formula & space group & system & method & remark & E_f [eV] \\
\hline
Zr₂V₃Pt & P6₃/mmc & neutral v(V) defect, 36-atom cell, from the pure elements & HSE06 hybrid DFT & doubtful: it includes the strain energy of another functional's geometry & 2.63 \\